crystal  space group  theory  result
W2Ru3Os3  P-3m1  GGA-PBEsol  ρ_calc 18.28 g cm⁻³; E_hull (compound itself excluded from the hull) 7 meV per atom; DOS at the Fermi level 0.89 per eV per atom
pyrite-type MgSe₂  -  r2SCAN meta-GGA  ρ_calc 4.48 g cm⁻³; E_hull (compound itself excluded from the hull) -11 meV per atom; cohesive energy 3.25 eV atom⁻¹
Cs4RbCuO3  C2/m  r2SCAN meta-GGA  ρ_calc 4.79 g cm⁻³; E_hull (compound itself excluded from the hull) 39 meV per atom; cohesive energy 2.86 eV atom⁻¹
Rh3Pt4As4P10  P21/c  r2SCAN meta-GGA  ρ_calc 8.35 g cm⁻³; E_hull (compound itself excluded from the hull) 51 meV per atom; cohesive energy 4.68 eV atom⁻¹; DOS at the Fermi level 0.23 per eV per atom
Al₂CdAg₃  P3m1, trigonal  r2SCAN meta-GGA  ρ_calc 7.83 g cm⁻³; cohesive energy 2.81 eV atom⁻¹; DOS at the Fermi level 0.235 per eV per atom
Cu2Al2Te3Se  C2  r²SCAN+rVV10  ρ_calc 5.22 g cm⁻³; E_hull (compound itself excluded from the hull) 13 meV per atom; cohesive energy 3.70 eV atom⁻¹
Li2BaMg2SiTe2  R-3m  r2SCAN meta-GGA  ρ_calc 3.68 g cm⁻³; E_hull (compound itself excluded from the hull) 71 meV per atom; cohesive energy 3.21 eV atom⁻¹
K₁₀H(CH₃)(CN₂)₄  P1̄, triclinic  r²SCAN+rVV10  ρ_calc 2.07 g cm⁻³; E_hull (compound itself excluded from the hull) 25 meV per atom; cohesive energy 4.05 eV atom⁻¹
WNaO₃  R3̄c, rhombohedral  r2SCAN meta-GGA  ρ_calc 7.34 g cm⁻³; E_hull (compound itself excluded from the hull) 3 meV per atom; cohesive energy 5.80 eV atom⁻¹; DOS at the Fermi level 0.20 per eV per atom
IrLiO₃  C2/m, monoclinic  r2SCAN meta-GGA  ρ_calc 7.35 g cm⁻³; E_hull (compound itself excluded from the hull) 47 meV per atom; cohesive energy 4.68 eV atom⁻¹
Ag₂Os₅Hf₆  I4/mmm, tetragonal  r2SCAN meta-GGA  ρ_calc 16.47 g cm⁻³; cohesive energy 7.08 eV atom⁻¹; DOS at the Fermi level 0.245 per eV per atom
Nb₁₆Ca₆LiO₃₂  P2, monoclinic  r2SCAN meta-GGA  ρ_calc 5.42 g cm⁻³; E_hull (compound itself excluded from the hull) 65 meV per atom; cohesive energy 6.60 eV atom⁻¹; DOS at the Fermi level 0.11 per eV per atom